Simulation summary

compound  symmetry  case  theory  remark  result
amorphous Ga-Zn oxide (Ga:Zn = 1:2)  -  O atom (bonded to 1 Ga and 2 Zn; 3.94 Å from the defect) at an O vacancy (charge +2; the missing O was bonded to 1 Ga and 2 Zn; nearest metals Zn at 2.4 Å, Ga at 2.4 Å, Zn at 3.0 Å, Zn at 3.2 Å and Zn at 3.5 Å)  r2SCAN  such values missed their lab check; a learned potential made the glass  ¹⁷O quadrupole coupling constant (C_Q) 4.08 MHz; EFG asymmetry parameter η 0.69
tetragonal ditantalum silicide (Ta₂Si)  I4/mcm, No. 140  free-standing [001] NW (diameter 0.85 nm), modeled as a periodic Ta₁₂Si₆ cell of 18 atoms  RPBE on rescaled r²SCAN geometries  functionals differ widely on its moments  N(EF) 0.809 states/(eV atom)
amorphous Ga-Zn oxide (Ga:Zn = 2:1)  -  O atom (bonded to 2 Ga and 1 Zn; 3.61 Å from the defect) at an O vacancy (charge 0; the missing O was bonded to 2 Ga and 1 Zn; nearest metals Ga at 1.4 Å, Ga at 1.7 Å, Zn at 2.3 Å, Ga at 3.1 Å and Ga at 3.1 Å)  r2SCAN  not checked against measurements; a learned potential made the glass; with the core hole its sign may differ  O 1s BE shift (initial state only) vs. mean O BE of the defect-free film 0.35 eV; O 1s BE shift (initial state only, same atom, defective minus pristine) 0.09 eV
Ta2N  P-31m  Cd on Ta's site, rich limits set by the pure elements or spontaneous vacancies, ignoring other compounds  PBEsol on r²SCAN geometries  not checked against measurements  defect formation energy of dissolved Cd, Ta-rich chemical potentials, bulk Cd reference 3.34 eV; defect formation energy of dissolved Cd, N-rich chemical potentials, bulk Cd reference 1.76 eV